First-principles data

Crystal; Symmetry; Case; Method; Remark; Result
θ-TaN; P-6m2; -; r²SCAN+rVV10; -; D(E) averaged from about 0.2 eV below to about 0.2 eV above E_F 0.029 states/eV per atom
tetragonal MgLaIrGe2 (100) surface; I-4m2; 12.5 Å thick film; GGA-PBEsol; -; D(E) averaged from about 0.2 eV below to about 0.2 eV above E_F 0.556 states/eV per atom
NbMo3; Fm-3m; (110) surface, 11.2 Å film; HSE06 hybrid DFT; doubtful; D(E) averaged from about 0.2 eV below to about 0.2 eV above E_F 0.592 states/eV per atom
HfRhSi; -; thin film exposing the (100) face, ca. 13 Å thick, outermost hafnium exchanged for zirconium; r2SCAN meta-GGA; -; D(E) averaged from about 0.2 eV below to about 0.2 eV above E_F 0.548 states/eV per atom
SrPd2Sb2; -; thin film exposing the (100) face, ca. 14 Å thick, outermost palladium exchanged for copper; HSE06 hybrid DFT; -; D(E) averaged from about 0.2 eV below to about 0.2 eV above E_F 0.322 states/eV per atom
orthorhombic Ti6TaIn5 (010) surface; Cmmm; 6.6 Å thick film; r²SCAN+D3(BJ); -; D(E) averaged from about 0.2 eV below to about 0.2 eV above E_F 1.413 states/eV per atom
Ni4ZnO5; -; (001) film, about 7 Å thick ({110} on the underlying cubic axes); PBEsol+U; not the ground state; "D(E) averaged from about 0.2 eV below to about 0.2 eV above E_F 0.110 states/eV per atom; spin polarization P close to the Fermi level -25.62 %; largest local spin magnetic moment μ_spin 1.737 Bohr magnetons"
orthorhombic VNi5; Cmmm; -; HSE06 hybrid DFT; -; D(E) averaged from about 0.2 eV below to about 0.2 eV above E_F 0.557 states/eV per atom
ScAgAs2; -; thin film exposing the (101) face, slab thickness of about 11 Å, indexed in the ordered cell, Ag atoms nearest the surface replaced with Pd; TASK; -; D(E) averaged from about 0.2 eV below to about 0.2 eV above E_F 0.409 states/eV per atom
orthorhombic Ti5NbIr6 (010) surface; Immm; 10.5 Å thick film; HSE06 hybrid DFT; -; D(E) averaged from about 0.2 eV below to about 0.2 eV above E_F 0.397 states/eV per atom
hexagonal Ca2Mg3Ir (10-10) surface; P6_3/mmc; 5.1 Å thick film; HSE06 hybrid DFT; doubtful; D(E) averaged from about 0.2 eV below to about 0.2 eV above E_F 0.572 states/eV per atom
hexagonal Au3Ag2Sn3 (11-20) surface; P6_3/mcm; 8.2 Å thick film; HISS; doubtful: the cells may differ in a second way, such as a distortion that only some of them made, so their differences needn't come from the stated change; D(E) averaged from about 0.2 eV below to about 0.2 eV above E_F 0.265 states/eV per atom
tetragonal Nb2Se; P4/nmm; isolated sheet, 1-layer slab; r²SCAN-L; -; D(E) averaged from about 0.2 eV below to about 0.2 eV above E_F 0.652 states/eV per atom
orthorhombic Ni5Si2 (110) surface; Cccm; 10.0 Å thick film; DFT-LDA; -; D(E) averaged from about 0.2 eV below to about 0.2 eV above E_F 0.699 states/eV per atom
Ta2Pd; Fmmm; -; r2SCAN meta-GGA; -; "D(E) averaged from about 0.2 eV below to about 0.2 eV above E_F 0.750 states/eV per atom; Fermi-surface average of v_F 4.671 10⁵ m/s"
tetragonal ScPtIn2 (100) surface; I4/mmm; 11.2 Å thick film; r²SCAN+SOC; -; D(E) averaged from about 0.2 eV below to about 0.2 eV above E_F 0.519 states/eV per atom